{"formula": "gas-phase reaction GeF4(CO) → GeF4 + CO", "xc": "PBE0-D3(BJ)", "remark": "a ligand is only loosely held", "Ge-C bond length to the leaving ligand in the reactant [Å]": 3.177, "total Wiberg-Mayer bond order to the leaving ligand": 0.06, "Bader fragment charge of the leaving ligand before dissociation [e]": 0.02, "De (frozen fragment geometries) [kJ mol⁻¹]": 12}
{"formula": "the gas-phase reaction GeH3(CF3) → GeH3 + CF3", "xc": "PBE0-D3(BJ)", "Ge-C bond length to the leaving ligand in the reactant [Å]": 2.000, "total Wiberg-Mayer bond order to the leaving ligand": 0.85, "compliance-based force constant of the bond that breaks [N/m]": 236, "Bader fragment charge of the leaving ligand before dissociation [e]": -0.47, "De (frozen fragment geometries) [kJ mol⁻¹]": 331}
{"formula": "gas-phase reaction Ge(iPr)4 → Ge(iPr)3 + iPr", "xc": "PBE0-D3(BJ)", "Ge-C bond length to the leaving ligand in the reactant [Å]": 1.983, "total Wiberg-Mayer bond order to the leaving ligand": 0.87, "compliance-based force constant of the bond that breaks [N/m]": 226, "Bader fragment charge of the leaving ligand before dissociation [e]": -0.38, "De (frozen fragment geometries) [kJ mol⁻¹]": 340}